Simulation summary

crystal  symmetry  case  functional  result
ordered GeTe0.25Se0.75  Pmn2_1, No. 31  point defect Vac_Te⁰  r2SCAN+rVV10  change of the net moment by a vacancy 0.00 μB
Al3TeSeS  P1, No. 1  -  HSEsol  volume 26.4 Å³ per atom